When RuZnLa2O6 in R-3 is calculated with r2SCAN and HSE06, the centre of the most intense infrared absorption band is 369 cm⁻¹, the IIR of the strongest band is 3324 km/mol, the combined IR intensity of all vibrational modes is 9879 km/mol and the wavenumber of the highest-lying longitudinal polar phonon is 685 cm⁻¹.
We ran DFT-r2SCAN on NdBa2SbO6 in R-3 and found that its centre of the most intense infrared absorption band is 598 cm⁻¹, its IIR of the strongest band is 2139 km/mol, its combined IR intensity of all vibrational modes is 8479 km/mol and its wavenumber of the highest-lying longitudinal polar phonon is 697 cm⁻¹.
We ran r2SCAN+rVV10 and r2SCAN on SrPo in Fm-3m and found that its centre of the most intense infrared absorption band is 108 cm⁻¹, its IIR of the strongest band is 263 km/mol, its combined IR intensity of all vibrational modes is 263 km/mol and its wavenumber of the highest-lying longitudinal polar phonon is 144 cm⁻¹.
We ran DFT-r2SCAN on BaAgAuF6 in C2 and found that its centre of the most intense infrared absorption band is 582 cm⁻¹, its IIR of the strongest band is 368 km/mol, its combined IR intensity of all vibrational modes is 1640 km/mol and its wavenumber of the highest-lying longitudinal polar phonon is 624 cm⁻¹.